Calculated properties

Calculations on CaZn3O4 (I-42m) (-0.5% uniaxial strain along [100]) with LDA yield an average electron effective mass of 0.27 m0.
With r2SCAN, we obtain for ordered Hf₀.₅Zr₀.₅O₂ (No. 7) (-0.8% biaxial strain in the (001) plane) an average electron effective mass of 1.83 m0.
With optB88-vdW, we obtain for rock-salt AgBr (Fm-3m) an average electron effective mass of 0.20 m0. As measured, it has an electron mass of 0.29 m_e (polaron).
Calculations on ScAlN2 (P4/mmm) (-1.6% biaxial strain in the (110) plane) with LDA yield an average electron effective mass of 0.17 m0.
With rVV10+U, we obtain for YScAl2O6 (I-42m) an average electron effective mass of 1.12 m0.
Calculations on CuAu-ordered Ga₀.₅Al₀.₅As (No. 115) (+1.5% uniaxial strain along [100]) with LDA yield an average electron effective mass of 0.14 m0.
Calculations on ZnPbO₂ (No. 129) (+3% biaxial strain in the (001) plane, other dimensions held) with LDA (remark: doubtful: the gap is so narrow that the bands may be inverted) yield an average electron effective mass of 0.24 m0.
With PBE, we obtain for Ti₂PbSrO₆ (No. 25) (remark: doubtful) an average electron effective mass of 0.93 m0.